r2SCAN run on NiCu2Al5 [No. 25] finished: mean density of states in a window of roughly ±0.2 eV centred on E_F = 0.363 states/eV per atom
revPBE run on Ti2NbHfSi4 [Pmmm] (remark: doubtful: the average over energy may be far from the value at the Fermi level itself, and can even change the other way) finished: mean density of states in a window of roughly ±0.2 eV centred on E_F = 0.581 states/eV per atom
revTPSS run on CoNi6Al [No. 123] finished: mean density of states in a window of roughly ±0.2 eV centred on E_F = 0.982 states/eV per atom, electron spin polarization in an energy window around E_F = -59.36 %, maximum site-projected spin moment = 1.831 μB
PBE run on Zr2HfC3 [No. 164], lattice fixed to that of Zr2TiC3 finished: mean density of states in a window of roughly ±0.2 eV centred on E_F = 0.143 states/eV per atom, direction-averaged Drude plasma frequency = 3.271 eV, Drude ħω_p (ab-plane component) = 3.231 eV, intraband plasma frequency ω_p (E ∥ c) = 3.348 eV, mean ρ_0 × λ over crystal directions = 30.95 10⁻¹⁶ Ω m², resistivity–mean free path product in the basal plane = 32.28 10⁻¹⁶ Ω m²
vdW-DF run on SnGe7Si2 [No. 160], (0001) plane strained biaxially by +2.25%, remaining dimensions unchanged (remark: doubtful) finished: mean density of states in a window of roughly ±0.2 eV centred on E_F = 0.034 states/eV per atom
PBEsol run on YSc [No. 187], +0.75% uniaxial strain parallel to [0001] finished: mean density of states in a window of roughly ±0.2 eV centred on E_F = 1.939 states/eV per atom, mean carrier speed at the Fermi energy = 2.546 10⁵ m/s, E(ε) − E(0) = 0.544 meV per atom, uniaxial stress (+ tensile, − compressive) = 0.614 GPa
SCAN run on In4ISe2S [No. 8] finished: mean density of states in a window of roughly ±0.2 eV centred on E_F = 0.476 states/eV per atom
LDA run on Ag2CuSn [No. 31] finished: mean density of states in a window of roughly ±0.2 eV centred on E_F = 0.266 states/eV per atom
PBE run on MoN [No. 194], (0001) in-plane biaxial strain of -1% finished: mean density of states in a window of roughly ±0.2 eV centred on E_F = 0.389 states/eV per atom, E(ε) − E(0) = 4.881 meV per atom, mean in-plane stress (negative in compression) = -7.422 GPa
PBE run on Ag2Cu3AuSn2 [No. 6], lattice fixed to that of Ag2Cu3NiSn2 finished: mean density of states in a window of roughly ±0.2 eV centred on E_F = 0.253 states/eV per atom
PBE run on GdScTe2 [R-3m], +1.6% uniaxial strain along [1-100], other dimensions held (remark: doubtful) finished: mean density of states in a window of roughly ±0.2 eV centred on E_F = 1.052 states/eV per atom, electron spin polarization in an energy window around E_F = -45.79 %
BLYP run on Fe3CoB4 [No. 6] finished: mean density of states in a window of roughly ±0.2 eV centred on E_F = 0.688 states/eV per atom, electron spin polarization in an energy window around E_F = -69.36 %, maximum site-projected spin moment = 1.295 μB
PBEsol run on PtPdNi2 [No. 12] finished: mean density of states in a window of roughly ±0.2 eV centred on E_F = 1.500 states/eV per atom, mean carrier speed at the Fermi energy = 2.577 10⁵ m/s, electron spin polarization in an energy window around E_F = -67.97 %, maximum site-projected spin moment = 0.780 μB
PBE+D3(BJ) run on Ag3Cu3Sn2 [Pm], +2% uniaxial strain along [001] finished: mean density of states in a window of roughly ±0.2 eV centred on E_F = 0.259 states/eV per atom
PBE run on Ga2PSb [No. 123], lattice fixed to that of In2PSb finished: mean density of states in a window of roughly ±0.2 eV centred on E_F = 0.729 states/eV per atom
PBE run on Cd2SeTe [R-3m] finished: mean density of states in a window of roughly ±0.2 eV centred on E_F = 0.311 states/eV per atom, mean carrier speed at the Fermi energy = 4.519 10⁵ m/s
PBEsol run on full-Heusler TiFe2Sn, (001) plane strained biaxially by -2.4%, remaining dimensions unchanged finished: mean density of states in a window of roughly ±0.2 eV centred on E_F = 0.232 states/eV per atom, mean carrier speed at the Fermi energy = 1.638 10⁵ m/s, E(ε) − E(0) = 26.74 meV per atom, mean in-plane stress (negative in compression) = -13.32 GPa
WC+SOC run on MnTe [No. 225] (remark: not the ground state) finished: mean density of states in a window of roughly ±0.2 eV centred on E_F = 0.766 states/eV per atom, mean carrier speed at the Fermi energy = 5.083 10⁵ m/s, maximum site-projected spin moment = 3.919 μB; vs measured: MnTe (NiAs type, P63/mmc): ordered moment 5 μB (for Mn)
PBEsol run on Fe6CoPt [No. 123], (001) in-plane biaxial strain of +1% finished: mean density of states in a window of roughly ±0.2 eV centred on E_F = 0.625 states/eV per atom, electron spin polarization in an energy window around E_F = -39.96 %, maximum site-projected spin moment = 2.700 μB, E(ε) − E(0) = 1.325 meV per atom, mean in-plane stress (negative in compression) = 1.989 GPa
r2SCAN run on Hf2ZrWC4 [C2/m] finished: mean density of states in a window of roughly ±0.2 eV centred on E_F = 0.282 states/eV per atom
PBEsol run on WReO6 [P4/mmm], -1.2% biaxial strain in the (001) plane finished: mean density of states in a window of roughly ±0.2 eV centred on E_F = 0.164 states/eV per atom, E(ε) − E(0) = 9.427 meV per atom, mean in-plane stress (negative in compression) = -9.021 GPa
PBE run on VMoS2Se2, nanosheet finished: mean density of states in a window of roughly ±0.2 eV centred on E_F = 0.582 states/eV per atom
PBEsol run on Ni2GeSi [No. 26], (001) in-plane biaxial strain of +1.5% finished: mean density of states in a window of roughly ±0.2 eV centred on E_F = 0.287 states/eV per atom
LDA run on RhPt [No. 166] finished: mean density of states in a window of roughly ±0.2 eV centred on E_F = 1.701 states/eV per atom, mean carrier speed at the Fermi energy = 4.230 10⁵ m/s